Computed values

With DFT (LDA), we obtain for Pca2₁ HfO2 with 6.25% Cd on cation sites, compensated by vacancies on 3.12% of O sites (zero stress, single Hf30Cd2O62 SQS, homogeneous polarization switching via Pbcm, O ions crossing the cation planes) (remark: not checked against measurements) a switching barrier E_b of 152.4 meV per formula unit, an energy of the switched state relative to the initial state, with the dopant sites unchanged of 0.2 meV per formula unit and a ½ΔP on switching, c-axis component of 63.4 μC/cm2.
With DFT-r2SCAN, we obtain for ZrO2:Ti (Pca2₁, Ti on 6.25% of cation sites) ((001) film, -3% biaxial strain, Zr30Ti2O64 SQS cell, homogeneous polarization switching with polar and spacer layers interchanged) (remark: not checked against measurements) a switching barrier E_b of 49.8 meV per formula unit, an energy of the switched state relative to the initial state, with the dopant sites unchanged of 0.0 meV per formula unit and a ½ΔP on switching, c-axis component of 63.6 μC/cm2.